Relaxed structures from a DFT study of the reaction Si3H8* → SiH3SiHSiH3* + H* on Ni-terminated δ-Ni2Si(100) (axes b < a < c) precovered with 2.9 PF3 per nm²

They can include metastable forms and reference structures, such as a clean host or a free molecule. Learned potentials proposed many of the starting structures, and made any amorphous part.

A slab (F9Ni48P3Si24), relaxed in rev-vdW-DF2 with the first 32 atoms held:
84
Lattice="10.2355 0 0 -0.551 10.2207 0 0 0 25" pbc="T T F"
Ni 0.311 1.679 6
Ni 7.85 4.234 6
Ni 5.154 6.789 6
Ni 2.457 9.344 6
Ni 4.737 0.949 6.646
Ni 2.041 3.504 6.646
Ni 9.58 6.059 6.646
Ni 6.883 8.614 6.646
Si 9.008 0.055 6.872
Si 6.311 2.61 6.872
Si 3.615 5.165 6.872
Si 0.918 7.72 6.872
Si 2.542 1.332 7.232
Si -0.155 3.887 7.232
Si 7.384 6.443 7.232
Si 4.687 8.998 7.232
Ni 8.507 2.226 7.459
Ni 5.81 4.782 7.459
Ni 3.114 7.337 7.459
Ni 0.417 9.892 7.459
Ni 6.777 0.401 8.104
Ni 4.081 2.956 8.104
Ni 1.384 5.511 8.104
Ni 8.923 8.067 8.104
Ni 0.762 2.154 8.508
Ni 8.3 4.709 8.508
Ni 5.604 7.264 8.508
Ni 2.907 9.819 8.508
Ni 9.268 0.329 9.154
Ni 6.571 2.884 9.154
Ni 3.874 5.439 9.154
Ni 1.178 7.994 9.154
Si 4.999 1.223 9.339
Si 2.304 3.776 9.321
Si 9.85 6.336 9.316
Si 7.141 8.901 9.309
Si 0.655 10.142 9.72
Si 8.735 2.453 9.801
Si 6.048 5.031 9.785
Si 3.326 7.571 9.803
Ni 2.777 1.578 9.907
Ni 0.071 4.123 9.91
Ni 7.648 6.724 9.89
Ni 4.909 9.239 9.911
Ni 7.167 0.855 10.538
Ni 4.51 3.388 10.527
Ni 1.794 5.914 10.571
Ni 9.427 8.611 10.721
Ni 0.336 1.576 11.095
Ni 7.887 4.272 11.053
Ni 5.192 6.83 11.053
Ni 2.377 9.366 11.065
Ni 1.976 3.454 11.532
Ni 9.568 6.051 11.533
Ni 6.87 8.606 11.516
Ni 4.693 0.889 11.563
Si 2.503 1.297 12.201
Ni 8.467 2.193 12.229
Si -0.189 3.867 12.231
Ni 5.769 4.739 12.228
Si 3.53 5.073 12.19
Si 7.352 6.407 12.157
Ni 3.083 7.301 12.22
Si 0.838 7.645 12.24
Si 4.661 8.964 12.235
Si 6.224 2.517 12.277
Si 8.407 10.197 12.261
Ni 0.433 9.861 12.71
Ni 6.738 0.342 12.884
Ni 4.018 2.903 12.855
Ni 1.348 5.464 12.965
Ni 8.799 7.968 13.052
P 0.831 10.069 14.75
P 1.526 5.259 15.021
P 8.061 7.652 14.985
F 2.597 0.717 15.278
F 6.64 8.282 15.29
F 7.733 6.172 15.431
F 1.79 3.81 15.599
F 1.165 8.775 15.591
F 0.269 0.474 15.674
F 2.69 6.007 15.779
F 0.342 5.664 15.983
F 8.775 8.116 16.312
